DFT results

Compound & Space group & System & Functional & Result & experiment \\
\hline
Be2Hf2AlSb & P-6m2 & - & LDA & mean atomic volume 16 Å³ per atom & - \\
WO3 & Pm-3m & -1% uniaxial strain along [110] & PBEsol & density 7.032 g/cm³; average nearest-neighbor distance ⟨dNN⟩ 1.898 Å; min. O–1NN distance 1.897 Å; maximum first-shell O–neighbour separation r_max 1.901 Å; average transverse strain 0.345 % & unstrained WO3 (P21/c): density 7.3 g/cm³ \\
WMoO6 & - & two-dimensional structure, biaxially strained in plane by +1.5% & PBE & strain-induced change in total energy 3.734 meV/atom; mean in-plane stress (σxx + σyy)/2 (negative in compression) 2.465 N/m & - \\
Hf5MoC4 & P-3m1 & - & MACE-MPA-0 (machine-learned potential) & lowest zone-center optical phonon frequency (negative if imaginary) -33.28 1/cm & - \\